Formula & Symmetry & System & Method & Remark & Binding energy to the dislocation (positive if they attract, Fermi level 0.24 eV above the valence band) [eV] & Binding energy to the dislocation (positive if they attract, Fermi level 0.37 eV above the valence band) [eV] \\
\hline
gallium monoarsenide & F-43m, cubic & Cr_Ga at the As-core Lomer edge dislocation, Burgers vector 1/2⟨110⟩, line along ⟨110⟩, glide plane (001), core structure: 5/7 ring, one defect per 16.0 Å of line & DFT (r2SCAN) & this method missed its lab check in Si; may be much too strong, as the cell's other dislocations add to the shear; includes the potential of a charged line, which depends on the cell; the crystal between the cell's cores is strongly sheared & 0.77 & 0.90 \\